Simulation summary

TaMo [R-3m], +4.5% biaxial strain in the (0001) plane, other dimensions held | DFT-PBEsol | density of states within about 0.2 eV of the Fermi level: 0.867 states/eV per atom | energy relative to the unstrained cell: 95.62 meV/atom | mean in-plane stress, positive in tension: 19.13 GPa
ZrSnTe4, sheet, +2% biaxial strain in its plane | DFT-PBEsol (remark: doubtful) | density of states within about 0.2 eV of the Fermi level: 0.380 states/eV per atom
AuTe2Cl [Cmcm, #63], 1.5 GPa | PW91 (remark: doubtful) | density of states within about 0.2 eV of the Fermi level: 0.096 states/eV per atom
MoS [P63/mmc, #194] | DFT-PBE | density of states within about 0.2 eV of the Fermi level: 0.939 states/eV per atom | mean Fermi velocity: 4.319 10⁵ m/s
PtNiGeSi [Pm, #6] | RPBE | density of states within about 0.2 eV of the Fermi level: 0.266 states/eV per atom
TiTaRu2 [P4/mmm, #123] | PBE+SOC | density of states within about 0.2 eV of the Fermi level: 0.768 states/eV per atom | mean Fermi velocity: 3.417 10⁵ m/s
Pd3Sn2Bi2 [Cm, #8], 9 GPa | DFT-PBEsol | density of states within about 0.2 eV of the Fermi level: 0.355 states/eV per atom
Ba2TiTaO6 [P4/mmm, #123] | DFT-r2SCAN (remark: doubtful) | density of states within about 0.2 eV of the Fermi level: 0.217 states/eV per atom